Calculated properties

When Cr4SeTe3 (space group P4mm) is calculated with PBE+D3(BJ) (remark: not the ground state), the electronic DOS in a window of about ±0.2 eV centered on the Fermi energy is 0.748 states/eV per atom, the electron spin polarization in an energy window around EF is 52.92 % and the maximum site-projected spin moment is 0.383 Bohr magnetons.
We ran GGA-PBEsol on rhombohedral RuMoN₂ (space group R3̄m, no. 166) (8 GPa) and found that its electronic DOS in a window of about ±0.2 eV centered on the Fermi energy is 0.652 states/eV per atom and its Fermi-surface average of vF is 4.878 10⁵ m/s.